Computed values

MoOF3 adsorbed on Mo(110) precovered with 10.7 O per nm², 1.12 nm² cell
functional: rev-vdW-DF2
remark: the layer rearranges into a higher form than its reference, and a lower one may exist; the layer has a lower arrangement that the search missed
shortest bond from adsorbate Mo to surface Mo: 2.52 angstrom
shortest F-Mo distance (adsorbate F, surface Mo): 2.17 angstrom
shortest O-Mo distance (adsorbate O, surface Mo): 2.05 angstrom
longest Mo-F bond length in the adsorbate: 2.13 angstrom
intramolecular Mo–O bond length of the adsorbed species: 2.04 angstrom

Mo(HBr)(NH2)Br on Mo/N-terminated β-Mo2N(001)
functional: rev-vdW-DF2
remark: some starts fell apart, so it may be short-lived
shortest bond from adsorbate Mo to surface Mo: 2.27 angstrom
shortest Br-Mo distance (adsorbate Br, surface Mo): 2.64 angstrom
shortest N-Mo distance (adsorbate N, surface Mo): 2.14 angstrom
longest Mo-Br bond length in the adsorbate: 2.74 angstrom
intramolecular Br–H bond length of the adsorbed species: 1.47 angstrom
intramolecular Mo–N bond length of the adsorbed species: 2.10 angstrom